According to HSE06 on r2SCAN geometries, an O atom (bonded to 1 Ga and 3 Zn; to 2 Ga and 2 Zn without the defect; 2.93 Å from the defect) at an O vacancy holding one H (charge -1; as H on metal; the missing O was bonded to 1 In and 2 Zn; nearest metals Zn at 1.2 Å, In at 1.9 Å, Zn at 2.1 Å, Ga at 3.1 Å and Zn at 3.7 Å) in low-density a-InGaZnO4 (ρ = 5.53 g/cm³) (remark: such values missed their lab check; a learned potential made the glass; metals trap two of the electrons, and in HSE06 such forms are almost never as stable as charge +1; includes a lasting rearrangement of the glass) has a ¹⁷O C_Q of 2.44 MHz. At the transition-state theory on HSE06-D3(BJ)//r2SCAN+rVV10 level, the reaction O-H* + Mo(PhEt)2 → O-Mo(PhEt)(PhEt·H)* (Mo(PhEt)2 = bis(ethylbenzene)molybdenum) at a full inhibitor layer of bis(dimethylamino)dimethylsilane (bound by SiMe2(NMe2)2 + H* → SiC4H12N* + C2H7N; 2.1 per nm²) on amorphous SiO2 with 4.1 OH per nm² (1.45 nm² cell, gas at 10 Pa) (remark: not checked against measurements; one patch of a glass that a learned potential made; the slab has a lower form; with estimated vibrations) shows a log10 of the rate constant from the adsorbed state in s⁻¹ at 250 °C of -12.6. According to B3LYP-D4/C-PCM, the aqueous Si–O cleavage intermediate of Si(OSiH3)2(OH)-OSiH3 (cluster model for SiO2) with H2SO4 as the attacking reagent (3 further explicit waters, etchant at 1 mol/L, its parts already together, associative path; at this point: adduct) has a length of the Si–O bond to the leaving group of 1.944 angstrom. According to PBEsol on rescaled r2SCAN geometries, an added chlorine atom in amorphous WN (mean over cells, most stable site half filled in equilibrium with ideal Cl2 gas) (remark: not checked against measurements; a most stable site has a host atom moved to another place, and a lower one may have been missed; the glass itself settled at a site, which makes this unsure; a learned potential made the glass) has a log₁₀ P (gas pressure P in bar) at 25 °C of 8.4, a log₁₀ P (gas pressure P in bar) at 100 °C of 8.6 and a log₁₀ P (gas pressure P in bar) at 400 °C of 8.8. According to LDA, rutile TiO2 ((110) film strained 50% of the way to the lattice of SnO2, space group Ima2, the ideal rutile cell's axes a ≤ b) (remark: the same calculation in r2SCAN+rVV10 missed its lab check; the cell is polar, so this may be a frozen ferroelectric's response; its symmetry isn't settled; r2SCAN+rVV10 missed a lab check of how strain shifts anatase's soft mode; undoped rutile TiO2 comes out much too soft) has a frequency of the a-polarised soft phonon of 75 cm^-1, a soft-mode frequency along the b axis of 75 cm^-1, a soft-mode frequency (E ∥ c) of 39 cm^-1, an a-axis soft-mode contribution normalized to the a-axis ionic dielectric constant of 0.19, a soft-mode dielectric strength normalised to the sum over all polar phonons (E ∥ b) of 0.19 and a fractional soft-mode contribution to ε_ion along c of 0.64. At the rev-vdW-DF2 level, the bond scission of adsorbed SiF2N(CH3)2 that gives N(CH3)2* and SiF2* on the Si-terminated (110) surface of Mo3Si (remark: not checked against measurements) shows a ΔEr (each adsorbed species calculated separately) of 0.66 eV. According to rev-vdW-DF2, the reaction Ir(C2H4)2Cp(g) + 5/4 CH3OH(g) → Ir(s) + 9/2 C2H4(g) + 5/4 CO(g) (remark: this method missed its lab check, putting depositions too far uphill) has a ΔE_elec of reaction of 1.78 eV, a Gibbs free energy change at 200 °C for gaseous reactants and products each at 1 bar of -1.22 eV, a Gibbs free energy change at 300 °C for gaseous reactants and products each at 1 bar of -1.78 eV and a Gibbs free energy change at 400 °C for gaseous reactants and products each at 1 bar of -2.33 eV. According to r2SCAN+rVV10//rev-vdW-DF2, the reaction SiH2I2* → SiH2I* + I* on Si-terminated PtSi(011) (axes b < a < c) precovered with 3.8 CH2CHCH2 per nm² (1.58 nm² cell) (remark: not checked against measurements) has a ΔEr (each adsorbed species calculated separately) of -0.81 eV. According to RPBE//rev-vdW-DF2, the reaction CH3* → CH2* + H* on Si-terminated C49-TiSi2(021) (axes a < c < b) (remark: not checked against measurements) has a ΔEr (each adsorbed species calculated separately) of 0.51 eV. According to LAK on r2SCAN geometries, an H atom (neighbours Zn at 1.71 Å (which has 5 O), Zn at 1.72 Å (4 O); nearest O at 2.49 and 2.55 Å) at an O vacancy holding two H (charge 0; as two H on metals; the missing O was bonded to 2 In and 2 Zn; nearest metals Zn at 1.9 Å, In at 2.1 Å, In at 2.2 Å, Zn at 3.0 Å and Zn at 3.3 Å) in amorphous ternary oxide containing indium and zinc in a mole ratio of 1 to 2 (remark: such values missed their lab check, which had only other elements; a learned potential made the glass; the sign means little, as η is near 1) has a C_Q(²H) of 0.036 MHz and an electric field gradient asymmetry parameter of 0.97. At the LDA level, a parallel bilayer of ZrS2 on H-MoTe2 in AbA BcA stacking (sites lettered from the bottom, anions in capitals, strained to a common lattice) (remark: not checked against measurements; rough, as the gap is nearly or fully closed) shows a valence-band maximum (VBM) vs. vacuum above the slab of -5.698 eV and an EC − E_vac,top of -5.708 eV. At the HSE06 ΔSCF on r2SCAN+rVV10 geometries level, a surface Zr atom (bonded to 6 O, and to F of the adsorbate; 0.9 Å below the adsorbate-free surface's top heavy atom; one of 3 alike) beside reacted WF6 (split into F5W (on O and Zr) and F (on Zr)) on bare monoclinic ZrO2(-111) (coverage 0.75 per nm²) (remark: its lab check passed, but had no case like this; its calibration, in a metal, may not carry over; other products may be lower; less sure for a transition metal in a compound) shows a binding energy Eb of the zirconium 3d5/2 level with respect to the vacuum level of the surface without adsorbates (calibrated to one measured line) of 187.07 eV.